First-principles data

gas-phase reaction GaEtCl2 → GaHCl2 + C2H4 | transition-state theory on ωB97M(2)//PBE0-D3(BJ) (remark: not checked against measurements) | log10 of the high-pressure-limit rate constant in s⁻¹ at 200 °C -9.9 | log10 of the high-pressure-limit rate constant in s⁻¹ at 300 °C -5.9 | log10 of the high-pressure-limit rate constant in s⁻¹ at 400 °C -3.1
gas-phase reaction B(iBu)Cl2 → BHCl2 + Me2C=CH2 | transition-state theory on r2SCAN-D4//PBE0-D3(BJ) (remark: not checked against measurements) | log10 of the high-pressure-limit rate constant in s⁻¹ at 200 °C -2.0 | log10 of the high-pressure-limit rate constant in s⁻¹ at 300 °C 0.6 | log10 of the high-pressure-limit rate constant in s⁻¹ at 400 °C 2.4
gas-phase reaction Hf(OMe)3(OiPr) → HfH(OMe)3 + Me2CO | transition-state theory on PBE0-D3(BJ) (remark: not checked against measurements; the saddle lies below the separated products) | log10 of the high-pressure-limit rate constant in s⁻¹ at 200 °C -7.8 | log10 of the high-pressure-limit rate constant in s⁻¹ at 300 °C -4.1 | log10 of the high-pressure-limit rate constant in s⁻¹ at 400 °C -1.5
the gas-phase reaction SiEt(NMe2)3 → SiH(NMe2)3 + C2H4 | transition-state theory on ωB97M(2)//PBE0-D3(BJ) (remark: not checked against measurements) | log10 of the high-pressure-limit rate constant in s⁻¹ at 200 °C -28.7 | log10 of the high-pressure-limit rate constant in s⁻¹ at 300 °C -21.5 | log10 of the high-pressure-limit rate constant in s⁻¹ at 400 °C -16.5
the gas-phase reaction Ag(NEt2) → Ag(NHEt) + C2H4 | transition-state theory on r2SCAN-D4//PBE0-D3(BJ) (remark: not checked against measurements; the program warned about an electronic state) | log10 of the high-pressure-limit rate constant in s⁻¹ at 200 °C -7.7 | log10 of the high-pressure-limit rate constant in s⁻¹ at 300 °C -4.0 | log10 of the high-pressure-limit rate constant in s⁻¹ at 400 °C -1.3
gas-phase reaction SiCl3(NHiPr) → SiCl3(NH2) + propene | transition-state theory on ωB97M-V//PBE0-D3(BJ) (remark: not checked against measurements) | log10 of the high-pressure-limit rate constant in s⁻¹ at 200 °C -19.5 | log10 of the high-pressure-limit rate constant in s⁻¹ at 300 °C -13.7 | log10 of the high-pressure-limit rate constant in s⁻¹ at 400 °C -9.6
the gas-phase reaction TeEt2 → TeHEt + C2H4 | transition-state theory on PBE0-D3(BJ) (remark: not checked against measurements) | log10 of the high-pressure-limit rate constant in s⁻¹ at 200 °C -12.1 | log10 of the high-pressure-limit rate constant in s⁻¹ at 300 °C -7.5 | log10 of the high-pressure-limit rate constant in s⁻¹ at 400 °C -4.3
gas-phase reaction Se(NEt2)2 → SeH(NEt2) + EtN=CHMe | transition-state theory on CCSD(T)//PBE0-D3(BJ) (remark: not checked against measurements) | log10 of the high-pressure-limit rate constant in s⁻¹ at 200 °C -8.1 | log10 of the high-pressure-limit rate constant in s⁻¹ at 300 °C -4.4 | log10 of the high-pressure-limit rate constant in s⁻¹ at 400 °C -1.7